{"formula": "aqueous [Ru(C2H6O7P2)(H2O)4]", "case": "octahedral, singlet, ligand bound by 2 phosphoryl O, protonated at alcohol O and phosphoryl O ×2; ligand, in any protonation state: 1-hydroxyethane-1,1-diphosphonate", "xc": "B3LYP-D4/C-PCM with no outer waters", "shortest Ru–phosphoryl O bond distance [angstrom]": 2.140, "d_max(Ru–O_phosphoryl) [angstrom]": 2.145, "minimum Ru–O(H2O) bond distance [angstrom]": 2.145, "longest Ru–water bond distance [angstrom]": 2.151}